First-principles data

| Crystal | Space group | Functional | Spectral width of the indefinite-permittivity range [eV] | Mean interband ε″ (800–2500 nm) |
|---|---|---|---|---|
| Y6AgTe3Se2 | C2/m | r²SCAN+rVV10 | 0.00 | 26 |
| orthorhombic Mg₅Ag₂Ga | Pbam | r2SCAN meta-GGA | 0.00 | 77 |
| monoclinic La₆N₃SeS₂ | C2/m | r2SCAN meta-GGA | 0.00 | 10 |
| tetragonal Fe₂CuGa | I4/mmm | r2SCAN meta-GGA | 0.00 | 26 |
| tetragonal Sc₂HfGa | P4/mmm | r2SCAN meta-GGA | 0.00 | 33 |
| ZrTi2 | Cmcm | r2SCAN meta-GGA | 0.00 | 46 |
| tetragonal PdCuZnAl | P4mm | r2SCAN meta-GGA | 0.00 | 17 |
| orthorhombic FeNi₂ | Cmcm | r2SCAN meta-GGA | 0.00 | 33 |